## Ce<sub>2</sub>H<sub>2</sub>TeSe (space group P-3m1)
r²SCAN results
field gradient Vzz (Se): 2.58 ×10²¹ V/m²
field gradient's asymmetry (Se): 0.00

## rhombohedral neodymium oxyfluoride
r²SCAN results
remark: 4f levels left out
gap slope with pressure: 11.1 meV/GPa
theoretical gap slope with log volume: -1.49 eV
theoretical least direct gap slope with log volume: -1.49 eV
hydrostatic bulk modulus: 133 GPa